Relaxed structures from a DFT study of F on Se's site in free-standing monolayer GeSe (puckered)

They can include metastable forms and reference structures, such as a clean host or a free molecule. Learned potentials proposed many of the starting structures, and made any amorphous part.

A slab (FGe50Se49, charge +1), relaxed in HSE06:
100
Lattice="18.9911 0 0 0 23.0254 0 0 0 19" pbc="T T F"
Ge 0.095 22.932 8.013
Ge 0.01 4.693 8.131
Ge 3.799 22.93 8.106
Se 1.894 2.934 8.151
Se 17.111 2.917 8.246
Ge 3.828 4.649 8.17
Ge 7.579 4.615 8.214
Ge 11.322 4.65 8.25
Ge 7.596 22.984 8.205
Ge 11.401 0.001 8.259
Ge 15.225 0.115 8.325
Se 5.68 2.878 8.267
Se 9.466 2.881 8.349
Se 13.241 2.923 8.309
Ge 15.146 4.635 8.254
Se 1.914 7.524 8.335
Ge 11.405 9.144 8.346
Ge 7.575 9.217 8.321
Ge 15.178 9.167 8.307
Ge 18.976 9.225 8.295
Ge 3.819 9.253 8.278
Ge 3.806 13.777 8.321
Ge 7.645 13.758 8.343
Ge 18.976 13.769 8.325
Ge 3.808 18.326 8.266
Ge 18.971 18.321 8.286
Ge 7.61 18.387 8.308
Ge 11.427 18.423 8.339
Ge 15.213 18.377 8.323
Se 1.904 21.173 8.279
Se 5.698 21.24 8.34
Se 13.317 7.361 8.409
Se 5.682 7.479 8.396
Se 9.475 7.466 8.382
Se 17.08 7.455 8.393
Se 1.895 12.042 8.431
Se 5.727 12.058 8.44
Ge 11.397 13.751 8.353
Ge 15.17 13.763 8.357
Se 1.891 16.612 8.425
Se 5.723 16.624 8.45
Se 9.512 21.271 8.384
Se 9.526 11.99 8.493
Se 13.278 12.022 8.49
Se 17.073 12.036 8.451
Se 17.07 16.604 8.46
Se 9.533 16.697 8.483
Se 13.313 16.678 8.498
Se 13.367 21.373 8.468
Se 17.135 21.418 8.553
F 0.42 0.621 9.844
Se 3.711 0.586 10.542
Ge 1.678 2.117 10.497
Se 3.756 5.111 10.647
Se 0.057 5.188 10.612
Se 7.529 0.57 10.653
Se 11.347 0.605 10.704
Ge 5.633 2.321 10.719
Ge 16.852 2.752 10.707
Se 7.553 5.14 10.688
Se 11.342 5.17 10.737
Se 0.008 18.922 10.741
Se 3.783 18.973 10.713
Se 15.177 0.856 10.756
Ge 9.417 2.303 10.808
Ge 13.147 2.43 10.787
Se 15.268 5.002 10.783
Ge 13.247 6.837 10.842
Ge 1.934 6.923 10.777
Ge 5.652 6.851 10.842
Ge 9.418 6.905 10.837
Ge 17.14 6.858 10.836
Se 11.415 9.64 10.82
Se 7.584 9.717 10.795
Se 15.192 9.705 10.77
Se 18.989 9.723 10.765
Se 3.803 9.76 10.752
Se -0.001 14.324 10.787
Se 3.807 14.33 10.781
Se 7.628 14.347 10.797
Se 15.184 14.325 10.817
Se 11.399 14.358 10.805
Se 7.589 19.016 10.752
Se 15.232 19.014 10.78
Se 11.428 19.054 10.786
Ge 1.889 20.671 10.78
Ge 5.679 20.726 10.818
Ge 9.513 11.403 10.946
Ge 13.292 11.418 10.939
Ge 1.894 11.477 10.889
Ge 5.701 11.485 10.9
Ge 17.085 11.451 10.904
Ge 1.9 16.055 10.895
Ge 5.713 16.062 10.909
Ge 9.513 16.095 10.938
Ge 17.088 16.051 10.924
Ge 9.493 20.761 10.855
Ge 13.333 20.766 10.919
Ge 13.302 16.074 10.954
Ge 17.151 20.673 10.987

A slab (FGe50Se49, net moment 1 μB), relaxed in HSE06:
100
Lattice="18.9911 0 0 0 23.0254 0 0 0 19" pbc="T T F"
Se 1.842 2.856 7.727
Ge 3.785 9.15 7.729
Ge 7.582 9.131 7.739
Ge 3.803 13.796 7.721
Ge 7.62 13.811 7.726
Ge 3.763 4.581 7.76
Ge 7.592 4.55 7.817
Ge 11.39 9.136 7.775
Ge 15.187 9.16 7.822
Ge 18.97 9.168 7.793
Se 1.897 12.062 7.846
Se 5.716 12.08 7.815
Se 9.514 12.061 7.839
Ge 11.422 13.775 7.753
Ge 15.189 13.765 7.79
Ge 18.98 13.782 7.774
Se 5.728 16.66 7.823
Ge 7.637 18.402 7.797
Ge 3.811 22.882 7.758
Se 5.661 2.835 7.882
Ge 11.419 4.544 7.931
Ge 18.846 4.489 7.929
Se 1.878 7.436 7.91
Se 5.674 7.406 7.888
Se 9.482 7.404 7.901
Se 13.293 7.416 7.945
Se 13.299 12.024 7.891
Se 17.086 12.038 7.889
Se 1.885 16.672 7.9
Se 9.563 16.7 7.892
Ge 3.811 18.399 7.851
Ge 18.974 18.388 7.879
Ge 11.448 18.461 7.867
Ge 15.254 18.459 7.922
Se 1.892 21.191 7.92
Ge 7.597 22.961 7.863
Ge 11.427 0.003 8.003
Se 9.495 2.827 8.016
Se 17.082 7.439 7.973
Se 13.359 16.741 7.963
Se 17.085 16.654 7.979
Se 5.722 21.191 7.966
Se 9.526 21.272 8.027
Ge 15.29 4.415 8.073
Se 13.3 2.789 8.204
Se 13.398 21.379 8.164
Ge 15.248 0.214 8.298
Se 17.332 21.654 8.423
Se 17.136 2.693 8.555
Ge 0.418 22.632 9.379
Ge 1.581 1.944 10.023
Se 3.704 0.534 10.181
Se 3.745 5.101 10.223
Se 11.365 9.746 10.222
Se 0.018 9.778 10.238
Se 3.814 9.782 10.17
Se 7.584 9.764 10.177
Se 0.013 14.314 10.24
Se 3.825 14.347 10.179
Se 7.622 14.359 10.183
Se 11.42 14.352 10.211
Se 7.496 0.552 10.303
Ge 5.596 2.3 10.333
Se 7.547 5.136 10.266
Se 0.044 5.205 10.335
Se 15.186 9.757 10.27
Ge 1.922 11.51 10.305
Ge 5.703 11.512 10.272
Ge 9.478 11.492 10.296
Se 15.187 14.311 10.256
Ge 1.918 16.052 10.348
Ge 5.715 16.097 10.277
Ge 9.522 16.084 10.336
Se 3.859 18.812 10.326
Se 7.616 18.886 10.278
Se 11.415 18.942 10.338
Se 11.353 5.208 10.354
Se 15.164 5.265 10.437
Ge 5.635 6.842 10.351
Ge 1.925 6.913 10.378
Ge 9.43 6.902 10.372
Ge 17.121 6.941 10.446
Ge 13.25 6.969 10.422
Ge 13.272 11.474 10.352
Ge 17.096 11.491 10.351
Ge 17.095 16.023 10.414
Ge 13.315 16.068 10.398
Se 0.036 18.852 10.368
Se 15.252 18.979 10.393
Ge 1.89 20.574 10.413
Ge 5.713 20.594 10.422
Se 11.275 0.531 10.463
Ge 9.388 2.276 10.478
Ge 9.495 20.644 10.465
Ge 13.316 20.682 10.571
Ge 13.108 2.303 10.682
Ge 17.203 20.628 10.744
Se 14.987 0.587 10.759
Ge 16.854 2.333 11.132
F 18.049 0.971 11.279

A slab (FGe50Se49, net moment 1 μB), relaxed in HSE06:
100
Lattice="18.9911 0 0 0 23.0254 0 0 0 19" pbc="T T F"
Ge 15.151 22.879 7.744
Se 17.093 2.951 7.761
Se 13.31 2.877 7.945
Ge 11.373 4.578 7.927
Ge 15.182 4.661 7.874
Ge 11.384 9.162 7.948
Ge 15.201 9.17 7.927
Ge 11.377 13.793 7.949
Ge 15.192 13.778 7.933
Ge 15.197 18.372 7.94
Se 17.092 21.169 7.896
Ge 11.378 22.967 7.912
Ge 0.139 4.489 8.001
Ge 7.55 4.552 8.04
Ge 7.579 9.143 7.976
Ge 0.024 9.179 7.98
Ge 3.795 9.167 8.016
Se 13.278 12.061 8.044
Ge 0.011 13.78 7.977
Ge 3.807 13.78 8.008
Ge 7.578 13.787 7.984
Ge 0.029 18.371 7.987
Ge 3.758 18.43 8.049
Ge 7.572 18.435 8.021
Ge 11.38 18.39 7.959
Se 13.257 21.189 7.991
Se 9.479 2.839 8.093
Se 1.905 7.446 8.146
Se 5.68 7.416 8.125
Se 9.491 7.421 8.084
Se 13.295 7.443 8.062
Se 17.111 7.449 8.068
Se 5.698 12.042 8.123
Se 1.911 12.051 8.108
Se 9.478 12.063 8.082
Se 17.098 12.053 8.064
Se 1.916 16.635 8.136
Se 5.655 16.72 8.148
Se 9.464 16.679 8.087
Se 13.293 16.657 8.059
Se 17.109 16.656 8.07
Se 9.475 21.254 8.106
Ge 7.566 22.995 8.059
Ge 18.758 0.016 8.165
Ge 3.676 4.381 8.162
Se 5.628 21.311 8.224
Ge 3.754 0.121 8.291
Se 5.68 2.783 8.27
Se 1.739 21.52 8.446
Se 1.825 2.639 8.601
Ge 17.533 1.73 9.916
Se 15.298 0.513 10.165
Se 11.497 0.554 10.352
Ge 13.419 2.289 10.379
Se 11.428 5.11 10.39
Se 15.22 5.098 10.35
Se 18.932 5.138 10.427
Se 7.608 9.729 10.43
Se 11.396 9.75 10.398
Se 15.183 9.756 10.379
Se 18.978 9.761 10.433
Se 15.184 14.343 10.388
Se 18.979 14.34 10.437
Se 7.588 14.38 10.437
Se 11.389 14.364 10.404
Se 18.944 18.923 10.448
Se 11.418 18.956 10.415
Se 15.207 18.978 10.393
Ge 17.087 20.701 10.409
Se 7.703 0.516 10.518
Ge 9.59 2.265 10.545
Se 3.796 5.181 10.544
Se 7.617 5.159 10.479
Ge 13.331 6.831 10.515
Ge 9.537 6.862 10.541
Ge 17.072 6.873 10.522
Se 3.798 9.747 10.469
Ge 9.497 11.47 10.536
Ge 13.291 11.486 10.499
Ge 17.076 11.488 10.522
Se 3.803 14.346 10.467
Ge 9.492 16.105 10.539
Ge 13.293 16.081 10.514
Ge 17.08 16.071 10.53
Se 3.746 18.998 10.515
Se 7.608 18.961 10.478
Ge 13.297 20.706 10.469
Ge 1.85 6.865 10.603
Ge 5.705 6.896 10.588
Ge 1.893 11.48 10.565
Ge 5.71 11.463 10.577
Ge 1.892 16.063 10.586
Ge 5.685 16.096 10.595
Ge 9.514 20.687 10.563
Ge 5.839 2.257 10.739
Ge 5.693 20.698 10.655
Se 3.986 0.509 10.761
Ge 1.813 20.658 10.828
Ge 2.051 2.166 11.179
F 0.899 0.774 11.256

A slab (FGe50Se49, charge -1), relaxed in r2SCAN+rVV10:
100
Lattice="18.8253 0 0 0 23.1651 0 0 0 19" pbc="T T F"
Ge 3.727 9.209 7.739
Ge 7.494 9.231 7.742
Ge 3.751 13.885 7.723
Ge 7.549 13.857 7.694
Ge 11.329 13.877 7.747
Se 1.812 2.84 7.803
Ge 3.697 4.567 7.77
Ge 7.511 4.58 7.815
Ge 11.298 9.23 7.762
Ge 15.061 9.227 7.816
Ge 18.799 9.224 7.8
Se 9.44 12.12 7.812
Se 5.63 12.151 7.808
Ge 15.075 13.91 7.81
Ge 18.816 13.906 7.798
Se 5.689 16.726 7.829
Ge 7.577 18.46 7.773
Ge 11.337 18.509 7.831
Ge 3.781 23.008 7.849
Se 5.614 2.863 7.937
Ge 18.687 4.49 7.941
Ge 11.29 4.605 7.924
Se 1.843 7.488 7.941
Se 5.614 7.492 7.905
Se 9.391 7.521 7.906
Se 13.179 7.494 7.947
Se 1.866 12.159 7.87
Se 13.215 12.153 7.9
Se 16.943 12.165 7.92
Se 9.461 16.745 7.868
Se 1.866 16.824 7.938
Se 13.23 16.811 7.915
Ge 3.809 18.499 7.883
Ge 18.817 18.574 7.935
Ge 7.539 23.08 7.881
Se 9.4 2.874 8.042
Se 16.928 7.501 7.995
Se 16.965 16.824 8.025
Ge 15.104 18.619 8.015
Se 5.693 21.318 8.013
Se 9.45 21.393 8.04
Ge 11.354 23.11 7.992
Ge 15.135 4.463 8.061
Se 1.915 21.317 8.138
Ge 15.068 0.17 8.224
Se 13.145 2.87 8.207
Se 13.274 21.45 8.2
Se 17.188 21.904 8.294
Se 16.955 2.734 8.552
Ge 0.388 22.753 9.579
Ge 1.538 1.884 10.109
Se 7.559 14.385 10.144
Se 3.708 5.15 10.224
Se 0.007 9.864 10.24
Se 3.762 9.859 10.173
Se 7.508 9.87 10.176
Se 11.281 9.853 10.203
Se 3.784 14.45 10.179
Se 11.331 14.445 10.191
Se 3.724 0.549 10.252
Se 7.449 0.557 10.317
Se 0.022 5.233 10.347
Se 7.484 5.223 10.253
Se 11.235 5.3 10.343
Se 15.058 9.851 10.258
Ge 1.893 11.591 10.324
Ge 5.63 11.598 10.269
Ge 9.402 11.597 10.272
Se 0.023 14.444 10.254
Se 15.068 14.477 10.265
Ge 9.433 16.128 10.315
Ge 5.695 16.152 10.282
Se 7.586 18.97 10.252
Se 11.29 18.989 10.3
Se 11.173 0.542 10.441
Ge 5.568 2.307 10.392
Se 15.01 5.327 10.427
Ge 1.892 6.937 10.405
Ge 5.572 6.901 10.362
Ge 9.335 6.994 10.375
Ge 13.123 7.04 10.421
Ge 13.169 11.578 10.353
Ge 16.946 11.584 10.37
Ge 1.908 16.172 10.373
Ge 13.208 16.247 10.364
Ge 16.956 16.19 10.447
Se 3.922 18.851 10.352
Se 0.068 19.044 10.42
Se 15.098 19.018 10.439
Ge 9.316 2.277 10.498
Ge 16.965 6.977 10.466
Ge 5.705 20.661 10.456
Ge 9.438 20.709 10.467
Ge 2.002 20.634 10.582
Ge 13.242 20.661 10.61
Se 14.834 0.612 10.693
Ge 12.973 2.316 10.675
Ge 17.454 21.13 10.687
Ge 16.621 2.39 11.109
F 17.84 1.05 11.306

A slab (FGe50Se49, charge -1), relaxed in r2SCAN+rVV10:
100
Lattice="18.8253 0 0 0 23.1651 0 0 0 19" pbc="T T F"
Ge 14.998 22.982 7.73
Se 16.952 2.928 7.835
Se 16.918 21.298 7.776
Ge 18.573 0.11 7.905
Ge 15.09 4.638 7.904
Ge 11.267 23.068 7.907
Se 13.207 2.888 7.996
Ge 0.123 4.459 8.041
Ge 11.304 4.592 7.967
Ge 0.026 9.227 8.046
Ge 11.295 9.235 8.018
Ge 15.083 9.228 7.99
Ge 0.014 13.886 8.031
Ge 11.281 13.887 8.016
Ge 15.067 13.88 7.982
Ge 0.043 18.526 7.975
Ge 11.267 18.472 7.979
Ge 15.057 18.516 7.961
Se 13.097 21.281 7.97
Se 9.405 2.879 8.136
Ge 7.49 4.589 8.084
Se 13.186 7.519 8.139
Ge 3.757 9.22 8.09
Ge 7.507 9.199 8.054
Se 13.173 12.159 8.121
Se 16.955 12.156 8.141
Ge 3.77 13.88 8.076
Ge 7.504 13.879 8.058
Se 9.372 16.749 8.135
Se 13.173 16.763 8.098
Se 16.962 16.805 8.093
Ge 7.504 18.516 8.052
Ge 3.724 18.569 8.104
Se 9.372 21.369 8.135
Ge 7.484 23.103 8.074
Ge 3.616 4.379 8.22
Se 1.891 7.501 8.235
Se 5.624 7.471 8.22
Se 9.415 7.498 8.169
Se 16.969 7.505 8.15
Se 5.64 12.136 8.215
Se 1.891 12.153 8.194
Se 9.393 12.156 8.166
Se 1.904 16.768 8.181
Se 5.598 16.825 8.203
Ge 3.683 0.072 8.277
Se 5.644 2.827 8.314
Se 5.583 21.419 8.265
Se 1.718 21.668 8.489
Se 1.8 2.626 8.666
Ge 17.503 1.542 9.932
Se 15.17 0.427 10.146
Se 11.401 0.534 10.345
Ge 16.969 20.963 10.254
Ge 13.365 2.209 10.416
Se 11.341 5.149 10.429
Se 15.095 5.118 10.384
Se 15.061 9.841 10.439
Se 15.065 14.486 10.424
Se 11.308 19.059 10.425
Se 18.773 19.115 10.406
Se 15.087 19.153 10.392
Se 7.647 0.523 10.525
Se 18.77 5.149 10.475
Se 7.562 5.198 10.529
Se 3.758 9.829 10.538
Se 7.539 9.81 10.502
Se 11.306 9.842 10.465
Se 18.812 9.843 10.495
Se 3.756 14.477 10.526
Se 7.514 14.485 10.502
Se 11.3 14.475 10.463
Se 18.807 14.486 10.476
Se 7.546 19.061 10.504
Ge 13.179 20.828 10.452
Ge 9.528 2.249 10.575
Se 3.754 5.187 10.604
Ge 9.472 6.893 10.617
Ge 13.239 6.851 10.583
Ge 16.93 6.876 10.6
Ge 1.872 11.561 10.645
Ge 9.415 11.553 10.614
Ge 13.189 11.572 10.572
Ge 16.932 11.572 10.595
Ge 1.866 16.214 10.628
Ge 9.41 16.206 10.59
Ge 13.186 16.216 10.551
Ge 16.935 16.235 10.552
Se 3.718 19.122 10.562
Ge 9.432 20.784 10.59
Ge 1.817 6.869 10.685
Ge 5.645 6.904 10.675
Ge 5.655 11.542 10.661
Ge 5.629 16.217 10.65
Ge 5.644 20.799 10.695
Se 3.971 0.519 10.752
Ge 5.794 2.258 10.773
Ge 1.79 20.847 10.838
Ge 1.994 2.089 11.231
F 0.945 0.62 11.27

A slab (FGe50Se49, charge -1), relaxed in r2SCAN+rVV10:
100
Lattice="18.8253 0 0 0 23.1651 0 0 0 19" pbc="T T F"
Ge 18.587 22.821 7.733
Se 17.076 3.035 8.03
Ge 0.053 4.791 8.089
Ge 15.127 23.02 8.248
Ge 15.123 4.638 8.259
Se 16.829 21.124 8.318
Ge 3.62 0.02 8.443
Ge 11.305 0.01 8.442
Se 13.266 2.867 8.382
Se 1.813 2.981 8.436
Ge 3.777 4.636 8.404
Ge 11.313 4.557 8.39
Ge 14.98 18.395 8.409
Se 9.414 2.839 8.542
Ge 7.52 4.573 8.45
Se 16.953 7.617 8.521
Ge 7.545 9.23 8.543
Ge 11.286 9.238 8.519
Ge 0.025 9.349 8.478
Ge 3.817 9.316 8.526
Ge 15.031 9.303 8.468
Ge 11.253 13.841 8.537
Ge 0.004 13.923 8.544
Ge 15.04 13.884 8.517
Ge 0.007 18.544 8.549
Ge 7.523 18.514 8.496
Ge 11.278 18.476 8.477
Ge 7.42 23.143 8.505
Se 5.61 2.871 8.556
Se 5.648 7.518 8.636
Se 9.421 7.487 8.636
Se 13.185 7.522 8.585
Se 1.918 7.624 8.575
Se 13.163 12.141 8.645
Se 16.939 12.169 8.637
Ge 3.788 13.949 8.595
Ge 7.542 13.892 8.579
Se 5.682 16.749 8.602
Se 13.094 16.67 8.608
Se 16.939 16.768 8.604
Ge 3.772 18.524 8.575
Se 13.174 21.432 8.592
Se 9.387 21.476 8.603
Se 9.393 12.092 8.68
Se 1.906 12.202 8.682
Se 5.65 12.185 8.719
Se 1.87 16.77 8.664
Se 9.404 16.781 8.662
Se 5.519 21.444 8.683
Se 1.699 21.512 8.677
Ge 17.992 1.293 9.651
Se 15.64 0.692 10.582
Se 18.802 5.188 10.608
Se 15.14 5.106 10.739
Se 3.473 0.733 10.834
Ge 13.513 2.313 10.804
Ge 1.299 2.471 10.839
Se 14.972 18.999 10.843
Se 7.473 0.61 10.935
Se 11.448 0.651 10.862
Se 7.53 5.133 10.912
Se 11.361 5.08 10.855
Se 3.72 5.156 10.861
Ge 16.947 6.902 10.928
Se 15.063 9.823 10.931
Se 0.002 9.856 10.945
Se 11.281 19.147 10.914
Se 7.537 19.152 10.933
Ge 16.813 20.812 10.865
Ge 5.481 2.306 11.02
Ge 9.441 2.291 11.006
Ge 13.248 6.81 11.002
Ge 1.84 6.892 10.985
Se 3.769 9.841 10.989
Se 7.528 9.781 10.998
Se 11.308 9.789 10.974
Se 11.264 14.417 10.984
Se 7.528 14.493 11.006
Se 15.041 14.465 10.963
Se 18.801 14.489 10.985
Se 3.771 14.55 11.035
Se 3.772 18.967 10.983
Se 18.736 19.161 10.978
Ge 13.198 20.806 11.037
Ge 9.394 20.885 11.047
Ge 9.458 6.816 11.062
Ge 5.629 6.863 11.066
Ge 9.414 11.518 11.123
Ge 13.174 11.541 11.092
Ge 1.887 11.586 11.117
Ge 16.932 11.577 11.079
Ge 9.408 16.184 11.121
Ge 13.135 16.167 11.07
Ge 16.915 16.223 11.066
Ge 1.865 16.267 11.113
Ge 5.635 16.329 11.078
Ge 5.508 20.747 11.13
Ge 5.668 11.55 11.155
Ge 1.504 21.264 11.2
F 0.086 22.485 11.267

A slab (FGe50Se49, charge -1), relaxed in HSE06:
100
Lattice="18.9911 0 0 0 23.0254 0 0 0 19" pbc="T T F"
Ge 3.764 9.151 7.699
Ge 7.565 9.169 7.7
Ge 11.39 9.176 7.72
Se 9.519 12.029 7.74
Se 5.678 12.053 7.742
Ge 3.787 13.791 7.692
Ge 7.612 13.764 7.655
Ge 11.423 13.794 7.715
Se 1.822 2.823 7.787
Ge 3.728 4.543 7.759
Ge 7.577 4.537 7.799
Se 5.666 7.429 7.848
Ge 15.188 9.179 7.775
Ge 18.964 9.172 7.76
Se 1.882 12.068 7.807
Se 13.331 12.071 7.836
Ge 15.205 13.832 7.784
Ge 18.984 13.822 7.773
Se 5.739 16.601 7.792
Se 9.537 16.621 7.824
Ge 7.641 18.339 7.766
Ge 11.43 18.383 7.818
Se 5.657 2.826 7.918
Ge 18.841 4.467 7.93
Ge 11.394 4.558 7.905
Se 1.858 7.433 7.885
Se 13.289 7.444 7.888
Se 17.074 7.45 7.933
Se 9.475 7.455 7.85
Se 17.09 12.082 7.861
Se 1.89 16.688 7.904
Se 13.336 16.677 7.868
Ge 0.003 18.438 7.927
Ge 3.846 18.368 7.884
Ge 3.806 22.85 7.858
Ge 7.606 22.932 7.891
Se 9.485 2.828 8.019
Ge 15.259 4.441 8.049
Se 17.117 16.693 7.985
Ge 15.223 18.48 8.02
Se 5.739 21.165 8.009
Se 9.534 21.242 8.031
Ge 11.468 22.953 8.007
Ge 15.226 0.159 8.247
Se 13.267 2.824 8.19
Se 1.935 21.147 8.166
Se 13.406 21.291 8.207
Se 17.369 21.745 8.305
Se 17.084 2.724 8.557
Ge 0.403 22.592 9.566
Ge 1.564 1.877 10.097
Se 3.796 9.783 10.135
Se 7.578 9.795 10.133
Se 7.624 14.256 10.112
Se 3.745 5.131 10.207
Se 7.55 5.184 10.23
Se 0.005 9.794 10.201
Se 11.377 9.788 10.16
Se 15.187 9.783 10.218
Ge 5.684 11.522 10.205
Ge 9.481 11.533 10.202
Se 0.026 14.32 10.235
Se 3.823 14.318 10.154
Se 11.423 14.321 10.162
Se 15.198 14.367 10.244
Ge 5.748 16.025 10.244
Se 7.651 18.816 10.249
Se 3.75 0.529 10.256
Se 7.514 0.543 10.324
Se 0.018 5.221 10.325
Se 11.337 5.264 10.316
Ge 5.629 6.875 10.309
Ge 9.421 6.955 10.321
Ge 1.911 11.519 10.262
Ge 13.28 11.514 10.289
Ge 17.093 11.517 10.311
Ge 1.933 16.042 10.338
Ge 9.515 16.003 10.27
Ge 13.324 16.147 10.322
Se 11.377 18.826 10.292
Se 11.273 0.523 10.449
Ge 5.614 2.294 10.374
Se 15.135 5.321 10.404
Ge 1.908 6.92 10.354
Ge 13.231 7.024 10.366
Ge 17.109 6.969 10.409
Ge 17.105 16.075 10.408
Se 3.971 18.682 10.358
Se 0.088 18.867 10.42
Ge 5.761 20.507 10.449
Ge 9.402 2.264 10.478
Se 15.197 18.799 10.452
Ge 9.522 20.558 10.454
Ge 2.037 20.445 10.603
Ge 13.359 20.479 10.609
Se 14.968 0.59 10.708
Ge 13.094 2.296 10.661
Ge 17.666 20.975 10.7
Ge 16.745 2.401 11.12
F 18 1.107 11.345

A slab (FGe50Se49, charge -1), relaxed in HSE06:
100
Lattice="18.9911 0 0 0 23.0254 0 0 0 19" pbc="T T F"
Se 17.064 21.143 7.632
Ge 15.13 22.83 7.636
Ge 18.73 0.097 7.837
Se 17.115 2.863 7.804
Ge 15.242 4.586 7.841
Ge 15.198 13.792 7.842
Ge 0.037 18.407 7.85
Ge 11.366 18.355 7.847
Ge 15.189 18.401 7.831
Se 13.208 21.124 7.833
Ge 11.364 22.917 7.807
Se 13.333 2.846 7.913
Ge 11.411 4.553 7.887
Ge 7.582 9.139 7.928
Ge 0.022 9.169 7.934
Ge 11.397 9.163 7.893
Ge 15.215 9.163 7.875
Ge 0.012 13.798 7.893
Ge 3.801 13.791 7.936
Ge 7.573 13.791 7.914
Ge 11.382 13.803 7.872
Se 13.289 16.642 7.932
Se 17.11 16.683 7.935
Ge 7.569 18.396 7.922
Se 9.488 2.843 8.037
Ge 0.127 4.401 8
Ge 7.55 4.55 8
Se 9.499 7.425 8.042
Se 13.304 7.448 8.015
Se 17.117 7.444 8.039
Ge 3.787 9.163 7.97
Se 1.905 12.061 8.036
Se 9.479 12.068 8.001
Se 13.287 12.069 7.96
Se 17.103 12.065 7.984
Se 1.922 16.646 8.018
Se 9.452 16.626 7.968
Se 5.648 16.698 8.042
Ge 3.763 18.445 7.979
Se 9.452 21.217 8.004
Ge 7.549 22.956 7.979
Se 1.904 7.443 8.114
Se 5.678 7.418 8.087
Se 5.69 12.045 8.051
Se 5.632 21.271 8.144
Ge 3.707 0.063 8.2
Se 5.685 2.786 8.23
Ge 3.637 4.335 8.154
Se 1.742 21.494 8.372
Se 1.82 2.584 8.658
Ge 17.638 1.468 9.911
Se 15.282 0.35 10.066
Ge 17.111 20.819 10.106
Se 11.493 0.492 10.252
Ge 13.479 2.156 10.326
Se 11.441 5.108 10.343
Se 15.22 5.093 10.311
Se 11.405 9.778 10.333
Se 15.189 9.782 10.318
Se 11.4 14.372 10.32
Se 15.194 14.379 10.284
Se 18.971 14.38 10.339
Se 11.404 18.902 10.299
Se 15.216 18.999 10.268
Se 18.93 18.956 10.288
Ge 13.295 20.677 10.314
Se 7.719 0.483 10.435
Se 18.939 5.138 10.413
Se 7.626 5.163 10.437
Se 3.794 9.771 10.414
Se 7.61 9.752 10.371
Se 18.977 9.786 10.378
Ge 13.3 11.514 10.415
Ge 17.078 11.516 10.442
Se 3.788 14.37 10.386
Se 7.582 14.375 10.36
Ge 9.492 16.104 10.425
Ge 13.301 16.115 10.387
Ge 17.081 16.13 10.394
Se 7.614 18.902 10.38
Se 3.759 18.956 10.445
Ge 9.612 2.217 10.472
Se 3.797 5.185 10.518
Ge 13.348 6.823 10.466
Ge 5.706 6.892 10.547
Ge 9.554 6.856 10.496
Ge 17.073 6.856 10.497
Ge 1.889 11.505 10.492
Ge 5.708 11.485 10.502
Ge 9.502 11.496 10.453
Ge 1.883 16.11 10.466
Ge 5.681 16.108 10.491
Ge 9.514 20.628 10.456
Ge 1.838 6.862 10.572
Ge 5.695 20.644 10.569
Se 4.014 0.463 10.68
Ge 5.85 2.209 10.683
Ge 1.81 20.671 10.713
Ge 2.111 2.12 11.222
F 0.971 0.735 11.368

A slab (FGe50Se49, charge -2, net moment 1 μB), relaxed in r2SCAN+rVV10:
100
Lattice="18.8253 0 0 0 23.1651 0 0 0 19" pbc="T T F"
Ge 7.488 13.798 7.648
Ge 11.259 18.296 7.62
Ge 7.529 18.371 7.648
Ge 3.706 9.188 7.732
Ge 15.101 9.25 7.731
Ge 18.81 9.2 7.749
Ge 7.521 9.274 7.735
Ge 11.34 9.302 7.701
Se 9.409 12.127 7.739
Ge 3.736 13.836 7.67
Ge 0.003 13.923 7.678
Ge 11.325 13.989 7.719
Ge 15.109 14.006 7.687
Se 13.122 16.636 7.682
Ge 7.545 23.098 7.75
Ge 3.716 4.608 7.814
Ge 11.383 4.597 7.81
Ge 7.571 4.678 7.788
Se 1.84 12.142 7.813
Se 5.577 12.067 7.779
Se 16.957 12.208 7.83
Se 13.246 12.267 7.79
Se 9.333 16.589 7.755
Se 5.618 16.702 7.751
Se 1.908 16.84 7.835
Se 17.015 17.029 7.797
Ge 3.804 18.528 7.758
Ge 0.101 18.691 7.77
Se 16.781 21.117 7.759
Ge 15.01 22.915 7.821
Ge 11.272 23.054 7.797
Ge 3.879 23.151 7.771
Se 9.448 2.936 7.94
Se 5.69 2.969 7.924
Ge 15.222 4.366 7.931
Se 1.832 7.45 7.932
Se 5.633 7.514 7.88
Se 13.208 7.546 7.872
Se 16.941 7.493 7.938
Se 9.452 7.581 7.866
Ge 15.175 18.875 7.851
Se 5.702 21.363 7.883
Se 9.384 21.36 7.871
Se 1.9 21.605 7.939
Se 1.901 2.829 7.977
Se 13.206 2.813 8.033
Ge 18.74 4.4 7.96
Se 13.054 21.282 7.953
Se 17.011 2.612 8.465
Ge 0.413 23.026 9.457
Se 11.339 9.957 10.13
Se 7.456 14.339 10.1
Se 3.736 14.438 10.116
Se 15.125 14.626 10.118
Se 18.822 14.55 10.105
Ge 13.21 16.362 10.131
Se 7.533 18.938 10.108
Se 11.184 18.856 10.096
Se 3.923 0.556 10.219
Se 7.553 0.575 10.197
Se 7.566 5.3 10.23
Se 11.321 5.274 10.234
Se 3.715 9.831 10.165
Se 7.526 9.868 10.166
Se 15.071 9.916 10.156
Se 18.804 9.87 10.179
Ge 5.613 11.56 10.241
Ge 9.419 11.668 10.19
Ge 13.212 11.689 10.236
Se 11.278 14.4 10.171
Ge 5.628 16.138 10.209
Ge 9.37 16.057 10.226
Ge 16.976 16.372 10.219
Se 3.861 18.996 10.206
Se 0.088 19.228 10.227
Ge 17.395 21.32 10.164
Se 14.909 0.307 10.336
Se 11.207 0.484 10.25
Ge 1.755 1.856 10.327
Se 3.764 5.211 10.257
Se 15.039 5.274 10.287
Ge 5.629 6.974 10.339
Ge 9.451 7.02 10.324
Ge 13.191 7.012 10.33
Ge 1.86 11.583 10.27
Ge 16.951 11.633 10.275
Ge 1.903 16.223 10.26
Se 14.968 18.923 10.302
Ge 9.404 20.626 10.292
Ge 5.708 20.693 10.321
Ge 5.709 2.329 10.365
Ge 9.417 2.276 10.377
Se -0.001 5.198 10.351
Ge 1.873 6.923 10.401
Ge 16.954 6.943 10.405
Ge 13.095 20.55 10.402
Ge 1.939 20.916 10.365
Ge 13.127 2.108 10.459
Ge 16.491 2.218 10.966
F 17.875 1.119 11.38
